| formula | space group | functional | remark | result |
|---|---|---|---|---|
| BaAl2 | Imma | r2SCAN meta-GGA | - | mean atomic volume 27.2 Å³/atom |
| aluminum-doped 4H-SiC with a doping concentration of 10^20 cm⁻³, grown at 1900 °C, an anion share of 1 and a hydrogen pressure of 10^−1 bar | - | r2SCAN | hydrogen from H2 or its compound with the anion, whichever gives it the lower chemical potential | log10 of the hole concentration in cm⁻³ 19.40; acceptor level above the valence band maximum 0.160 eV; log10 of the compensating charge density in e/cm³ 15.04; solute supersaturation Δμ -0.369 eV |
| Na2SnTeO6 | R3 | r2SCAN+rVV10 | - | E$_{form}$ -1.74 eV atom⁻¹ |
| B2 LuRh(211) slab | - | DFT (PBE) | - | work function Φ 3.30 eV |